Calculated properties

When the reaction O-H* + HfCl4 → O-HfCl3* + HCl at a full inhibitor layer of octylphosphonic acid (bound by OctPO3H2 + OH* → PC8H18O3* + H2O; 4.1 per nm²), less one molecule per cell, on a-SiO₂ with a surface OH coverage of 4.1 per nm² (slab cell with a surface area of 1.45 nm²) is calculated with r²SCAN+rVV10 (remark: one patch of a glass that a learned potential made; the reference layer relaxed to a lower form; the slab has a lower form), the Bader charge of the reacting O atom at the transition state is -1.52 e, the Bader charge of the reacting H atom at the transition state is 0.39 e, the Bader charge of the reacting Hf atom at the transition state is 2.59 e and the Bader charge of the reacting Cl atom at the transition state is -0.39 e.
We ran transition-state theory on optB88-vdW//r²SCAN+rVV10 on the reaction C4H10O3P* + H2O → BuPO3H2 + OH* at a full inhibitor layer of butylphosphonic acid (bound by BuPO3H2 + OH* → PC4H10O3* + H2O; 5.4 per nm²) on a-Al₂O₃ with a surface OH coverage of 7.2 per nm² (A = 1.11 nm², P = 10 Pa) (remark: r2SCAN+rVV10 missed its lab check on layers' densities and losses; an upper limit; one patch of a glass that a learned potential made; other bonds change too; the loss may only thin the layer; the reference surface relaxed to a lower form; the slab has a lower form) and found that its log10 of the net rate per site in s⁻¹, ignoring competing reactions (150 °C) is -9.8, its log10 of the net rate per site in s⁻¹, ignoring competing reactions (250 °C) is -6.4, its log10 of the net rate per site in s⁻¹, ignoring competing reactions (350 °C) is -4.7 and its log10 of the net rate per site in s⁻¹, ignoring competing reactions (450 °C) is -4.0.
We ran r²SCAN+rVV10 on WOCl4 adsorbed on a full inhibitor layer of aniline (bound by aniline → C6H6N* + ½ H2; 2.7 per nm²), less one molecule per cell, on clean tungsten (110) surface (slab cell with a surface area of 1.48 nm²) and found that its shortest distance from the molecule's O to the surface's W is 2.03 Å, its shortest distance from the molecule's W to the surface's W is 2.57 Å, its height of the precursor's W above the undisturbed layer's top heavy atom is -0.1 Å and its net Bader charge of the adsorbed molecule is -2.27 e.
We ran transition-state theory on optB88-vdW//r²SCAN+rVV10 on (ethylcyclopentadienyl)(pyrrolyl)ruthenium adsorbed on a full inhibitor layer of acetic acid (bound by AcOH → C2H3O2* + ½ H2; 5.6 per nm²) on TiN(100) (clean surface) (A = 1.78 nm², P = 10 Pa) (remark: not checked against measurements; its electronic state is in doubt; with estimated vibrations) and found that its log10 of the equilibrium fractional coverage by the intact molecule, ignoring reactions (250 °C) is -7.9.
When the reaction Ru(EtCp)2 → C14H17Ru* + H* (by C-H scission; Ru(EtCp)2 = bis(ethylcyclopentadienyl)ruthenium) at a full inhibitor layer of aniline (bound by aniline → C6H6N* + ½ H2; 3.9 per nm²) on clean copper (100) surface (slab cell with a surface area of 1.01 nm²) is calculated with rev-vdW-DF2//r²SCAN+rVV10 (remark: not checked against measurements; crowded by its periodic images), the activation barrier (from the adsorbed state) is 2.97 eV.
When the reaction O-H* + Ge2H6 → O-GeH3* + GeH4 on a-HfO₂ with a surface OH coverage of 6.7 per nm² (slab cell with a surface area of 1.19 nm²) is calculated with optB88-vdW//r²SCAN+rVV10 (remark: r2SCAN+rVV10 missed its lab check on barriers; a higher saddle may lie on the way; an approximate top, which may be no true saddle; one patch of a glass that a learned potential made), the activation barrier (from the adsorbed state) is 1.02 eV and the transition-state energy (relative to the separated reactants) is 0.33 eV.
We ran transition-state theory on rev-vdW-DF2//r²SCAN+rVV10 on the reaction O-H* + MoF6 → O-MoF5* + HF on GaN(0001) surface terminated by OH on three quarters of the top Ga and by H₂O on the remaining quarter (A = 1.05 nm², P = 10 Pa) (remark: this method missed its lab check on sticking probabilities; a higher saddle may lie on the way; includes a surface proton's move; the polar slab has an unscreened field; the slab has a lower form) and found that its Arrhenius activation energy of the reaction from the adsorbed state (250 °C) is 0.53 eV and its log10 of the rate constant of the reaction from the adsorbed state in s⁻¹ (250 °C) is 8.7.
When the reaction [C2H3O2]* + Ru(EtCp)2 → EtCp* + [C2H3O2]Ru(EtCp) (Ru(EtCp)2 = bis(ethylcyclopentadienyl)ruthenium) at a full inhibitor layer of acetic acid (bound by AcOH + OH* → C2H3O2* + H2O; 3.8 per nm²) on disordered RuO2 layer on Ru(0001), with 3.8 OH per nm² (a model of ruthenium's native oxide) (1.57 nm² cell, gas at 10 Pa) is calculated with transition-state theory on rev-vdW-DF2//r²SCAN+rVV10 (remark: not checked against measurements; its electronic state is in doubt; no saddle was found; one patch of a glass that a learned potential made; the products lie above the transition state; with estimated vibrations), the log10 of the net rate per site in s⁻¹, ignoring competing reactions (150 °C) is -27.7, the log10 of the net rate per site in s⁻¹, ignoring competing reactions (250 °C) is -21.8 and the log10 of the net rate per site in s⁻¹, ignoring competing reactions (350 °C) is -17.8.
When Mo(CO)6 adsorbed on a full inhibitor layer of octylphosphonic acid (bound by OctPO3H2 + NH2* → PC8H18O3* + NH3; 4.3 per nm²) on amorphous Si3N4 with 4.3 NH2 and 4.3 NH per nm² (1.16 nm² cell, gas at 10 Pa) is calculated with transition-state theory on rev-vdW-DF2//r²SCAN+rVV10 (remark: not checked against measurements; one patch of a glass that a learned potential made; the slab has a lower form; with estimated vibrations), the log10 of the equilibrium fractional coverage by the intact molecule, ignoring reactions (250 °C) is -9.6.
We ran transition-state theory on optB88-vdW//r²SCAN+rVV10 on H2 adsorbed on Cu2O(100) with 5.6 bridging OH per nm² (a model of copper's native oxide), carrying the product of Ru(C6H6)(chd) → C12H13Ru* + H* (by C-H scission, and then H2O leaves to the gas, taking the surface's OH with it) (A = 1.43 nm², P = 10 Pa) (remark: not checked against measurements; the precursor's own reaction is doubtful) and found that its log10 of the equilibrium fractional coverage by the intact molecule, ignoring reactions (250 °C) is -7.7.
When bis(ethylcyclopentadienyl)ruthenium adsorbed on a full inhibitor layer of benzoic acid (bound by PhCOOH → C7H5O2* + ½ H2; 1.9 per nm²) on clean ruthenium (0001) surface (slab cell with a surface area of 1.57 nm²) is calculated with r²SCAN+rVV10 (remark: not checked against measurements), the molecular adsorption energy (negative if bound) is -0.96 eV.
We ran r²SCAN+rVV10 on the reaction MoCl5 → MoCl4* + Cl* at a full inhibitor layer of butylphosphonic acid (bound by BuPO3H2 + OH* → PC4H10O3* + H2O; 1.4 per nm²) on amorphous WO₃ with 4.1 OH/nm² (model of the native oxide on W) (slab cell with a surface area of 1.46 nm²) (remark: not checked against measurements; from a constrained structure, not a true saddle; one patch of a glass that a learned potential made; the top may be a constrained point on the way into the layer) and found that its transition-state energy (relative to the separated reactants) is -0.33 eV and its shift of the transition-state energy by the inhibitor (inhibited less uninhibited surface, each at its best site) is 0.40 eV.
We ran transition-state theory on rev-vdW-DF2//r²SCAN+rVV10 on the reaction Ru(chd)(CO)2* + H2 → RuH(CO)2(chd·H)* (and then RuC8H10O2 leaves to the gas) on amorphous Ta₂O₅ with 4.7 OH per nm² on which Ru(chd)(CO)₃ has adsorbed as Ru(chd)(CO)₂* with release of CO (A = 1.27 nm², P = 10 Pa) (remark: not checked against measurements; a higher saddle may lie on the way; a lower path may exist; an upper limit; one patch of a glass that a learned potential made; the precursor's own reaction is doubtful; the saddle may be that of another motion; the slab has a lower form) and found that its log10 of the net rate per site in s⁻¹, ignoring competing reactions (150 °C) is -5.7, its log10 of the net rate per site in s⁻¹, ignoring competing reactions (250 °C) is -3.9, its log10 of the net rate per site in s⁻¹, ignoring competing reactions (350 °C) is -2.6 and its log10 of the net rate per site in s⁻¹, ignoring competing reactions (450 °C) is -1.7.
We ran r²SCAN+rVV10 on the reaction O-H* + HfCp(NMe2)3 → O-Hf(C5H5)(NMe2)2* + HNMe2 (HfCp(NMe2)3 = (cyclopentadienyl)tris(dimethylamido)hafnium) on OH-terminated hexagonal La₂O₃(0001) at a coverage of 10.0 OH nm⁻² (slab cell with a surface area of 1.20 nm²) (remark: this method missed its lab check on barriers; includes a rearrangement of the surface; the slab has a lower form; the surface has many forms, and lower ones may exist) and found that its activation barrier (from the adsorbed state) is 0.29 eV.
When H2O adsorbed on a full inhibitor layer of butanethiol (bound by BuSH + OH* → C4H9S* + H2O; 4.1 per nm²) on native oxide of molybdenum, modeled as amorphous MoO₃ with 4.1 OH per nm² (slab cell with a surface area of 1.46 nm²) is calculated with transition-state theory on rev-vdW-DF2//r²SCAN+rVV10 (remark: r2SCAN+rVV10 missed its lab check on layers' densities and losses; one patch of a glass that a learned potential made), the Arrhenius activation energy of molecular desorption (250 °C) is 0.32 eV, the log10 of the rate constant of molecular desorption in s⁻¹ (150 °C) is 11.9 and the log10 of the rate constant of molecular desorption in s⁻¹ (250 °C) is 12.7.